| formula | symmetry | system | method | remark | result |
|---|---|---|---|---|---|
| Co₂Ru | P-3m1, trigonal | - | DFT-PBEsol | not the ground state | density of states at the Fermi level 1.387 states/eV per atom; average electron speed at the Fermi level 3.340 10⁵ m/s; spin polarization near the Fermi level -23.73 %; largest on-site spin moment 1.334 Bohr magnetons |
| Al₂YSi₂ | P-3m1, trigonal | (11-20) facet, slab thickness = 8.4 Å | WC | doubtful | density of states at the Fermi level 0.596 states/eV per atom |
| NiCo₂Si₆ | I4/mmm, tetragonal | - | PW91 | - | density of states at the Fermi level 0.234 states/eV per atom |
| delta′-Ti2N | I41/amd | (101) surface, 11.2 Å film | DFT-PBE | - | density of states at the Fermi level 0.805 states/eV per atom |